r2SCAN+rVV10 gives a-B$_{0.47}$Al$_{0.33}$Si$_{0.2}$O$_{0.718}$N$_{0.588}$ (remark: a learned potential made the glass) an electronic contribution to the dielectric constant of 3.00 and an ε$_{s}$ of 6.35.
r2SCAN+rVV10 predicts that a-Sb$_{48}$Te$_{29}$Se$_{23}$ (remark: a learned potential made the glass) has an electronic contribution to the dielectric constant of 17.6 and an ε$_{s}$ of 50.4.
r2SCAN+rVV10 gives a-(Al$_{2}$O$_{3}$)$_{0.258}$(HfO$_{2}$)$_{0.428}$(SiO$_{2}$)$_{0.314}$ (remark: a learned potential made the glass) an electronic contribution to the dielectric constant of 3.15 and an ε$_{s}$ of 10.7.
r2SCAN+rVV10 gives amorphous Si73Al27 oxynitride with 20% N (remark: a learned potential made the glass) an electronic contribution to the dielectric constant of 2.66 and an ε$_{s}$ of 5.50.
r2SCAN+rVV10 gives a-Si$_{0.69}$Zr$_{0.18}$Al$_{0.13}$O$_{0.63}$N$_{0.87}$ (remark: a learned potential made the glass) an electronic contribution to the dielectric constant of 3.88 and an ε$_{s}$ of 9.78.
r2SCAN+rVV10 predicts that a-(HfO$_{2}$)$_{0.627}$(SiO$_{2}$)$_{0.292}$(Al$_{2}$O$_{3}$)$_{0.081}$ (remark: a learned potential made the glass) has an electronic contribution to the dielectric constant of 3.44 and an ε$_{s}$ of 11.8.
r2SCAN+rVV10 predicts that a-(Bi$_{2}$O$_{3}$)$_{0.318}$(La$_{2}$O$_{3}$)$_{0.233}$(WO$_{3}$)$_{0.295}$(TeO$_{2}$)$_{0.155}$ (remark: a learned potential made the glass) has an electronic contribution to the dielectric constant of 4.21 and an ε$_{s}$ of 19.5.
r2SCAN+rVV10 predicts that a-Al$_{0.78}$Si$_{0.22}$O$_{0.644}$N$_{0.644}$ (remark: a learned potential made the glass) has an electronic contribution to the dielectric constant of 3.54 and an ε$_{s}$ of 9.35.